Computed values

BaTcO₃ (No. 221) by HSE06 => largest atomic moment 1.62 μB, magnetisation 0.00 T, lead of parallel spins over the best other order -376 meV per magnetic atom
Ba₂CuO₃ (No. 63) by r²SCAN+U => largest atomic moment 0.51 μB, magnetisation 0.00 T, lead of parallel spins over the best other order -151 meV per magnetic atom
CoAl2BO6 (Pnma) by r²SCAN+U => largest atomic moment 2.91 μB, magnetisation 0.00 T, lead of parallel spins over the best other order -28 meV per magnetic atom
NaCaLa2Rh4O12 (Pm) by r²SCAN => largest atomic moment 0.39 μB, magnetisation 0.15 T, size of the spin polarisation at Fermi level 100 %, lead of parallel spins over the best other order 13 meV per magnetic atom
Mn₂As (dimanganese arsenide) (No. 129) by r²SCAN (remark: the magnetic order is undecided) => largest atomic moment 3.99 μB, magnetisation 0.00 T, size of the spin polarisation at Fermi level 0.00 %, lead of parallel spins over the best other order -121 meV per magnetic atom; vs expt.: ordered moment = 3.5 μB (tetragonal, for Mn, 290 K, Mn II site)
Ba₂MgTaO₆ (No. 225) by r²SCAN => largest atomic moment 0.17 μB, magnetisation 0.08 T, size of the spin polarisation at Fermi level 99 %, lead of parallel spins over the best other order 8 meV per magnetic atom
ordered CaLaTa₀.₅Nb₀.₅VO₆ (No. 7) by r²SCAN+U => largest atomic moment 2.07 μB, magnetisation 0.00 T, lead of parallel spins over the best other order -23 meV per magnetic atom
Mg₃VS₄ (No. 123) by r²SCAN+rVV10 => largest atomic moment 2.44 μB, magnetisation 0.00 T, lead of parallel spins over the best other order -92 meV per magnetic atom
CoZn₃ (No. 146) by r²SCAN (remark: the magnetic order is undecided) => largest atomic moment 1.83 μB, magnetisation 0.22 T, size of the spin polarisation at Fermi level 27 %
Sr₄TiTa₃O₁₂ (No. 123) by r²SCAN => largest atomic moment 0.50 μB, magnetisation 0.00 T, size of the spin polarisation at Fermi level 0.00 %, lead of parallel spins over the best other order -20 meV per magnetic atom
AgPdCrO₄ (No. 62) by r²SCAN+U => largest atomic moment 2.40 μB, magnetisation 0.00 T, lead of parallel spins over the best other order -1 meV per magnetic atom
Tb₂Sc₂Ge₂H₃ (No. 139) by r²SCAN (remark: 4f moments left out) => largest atomic moment 0.14 μB, magnetisation 0.04 T, size of the spin polarisation at Fermi level 61 %, lead of parallel spins over the best other order 17 meV per magnetic atom
Mg4Sc2Zr3N9 (Immm) by r²SCAN (remark: the magnetic order is undecided) => largest atomic moment 0.18 μB, magnetisation 0.00 T, size of the spin polarisation at Fermi level 0.00 %, lead of parallel spins over the best other order -2 meV per magnetic atom
Mn5Fe4Ge2Se5 (I4/mmm) by r²SCAN (remark: the magnetic order is undecided) => largest atomic moment 4.45 μB, magnetisation 0.62 T, size of the spin polarisation at Fermi level 24 %, lead of parallel spins over the best other order -18 meV per magnetic atom
orthorhombic VIr by r²SCAN (remark: the magnetic order is undecided) => largest atomic moment 0.28 μB, magnetisation 0.00 T, size of the spin polarisation at Fermi level 0.00 %, lead of parallel spins over the best other order -1 meV per magnetic atom
K₂MnV₂O₇ (No. 15) by r²SCAN+rVV10 => largest atomic moment 4.04 μB, magnetisation 0.00 T, lead of parallel spins over the best other order -1 meV per magnetic atom
Rb₂GeH₂ (No. 2) by r²SCAN (remark: the magnetic order is undecided) => largest atomic moment 0.01 μB, magnetisation 0.01 T, size of the spin polarisation at Fermi level 27 %
Ba₂ZnNpO₆ (No. 225) by r²SCAN+U => largest atomic moment 1.06 μB, magnetisation 0.00 T, lead of parallel spins over the best other order -4 meV per magnetic atom
GeMoO₄ (No. 12) by r²SCAN => largest atomic moment 0.31 μB, magnetisation 0.00 T, lead of parallel spins over the best other order -5 meV per magnetic atom
TiMn₃B₄ (No. 6) by r²SCAN (remark: the magnetic order is undecided) => largest atomic moment 2.57 μB, magnetisation 0.00 T, size of the spin polarisation at Fermi level 0.00 %, lead of parallel spins over the best other order -1 meV per magnetic atom
LiNi12O13 (R-3) by r²SCAN => largest atomic moment 1.55 μB, magnetisation 0.00 T, size of the spin polarisation at Fermi level 0.00 %, lead of parallel spins over the best other order -115 meV per magnetic atom
Mg6HfV2O10 (P21/m) by r²SCANh => largest atomic moment 2.09 μB, magnetisation 0.00 T, lead of parallel spins over the best other order -292 meV per magnetic atom
NiS (nickel monosulfide) (No. 198) by r²SCAN (remark: the magnetic order is undecided) => largest atomic moment 1.07 μB, magnetisation 0.20 T, size of the spin polarisation at Fermi level 47 %, lead of parallel spins over the best other order 2 meV per magnetic atom; vs expt.: NiS (NiAs type, P63/mmc): ordered moment = 1.66 μB (for Ni, 4.2 K, neutron diffraction)
FeVO3 (R3c) by r²SCAN+U => largest atomic moment 3.86 μB, magnetisation 0.00 T, lead of parallel spins over the best other order -165 meV per magnetic atom; vs expt.: FeVO3 (phase not stated): saturation moment per atom = 0.03 μB (4.2 K, at 11 kG, weak net moment, vibrating coil magnetometer)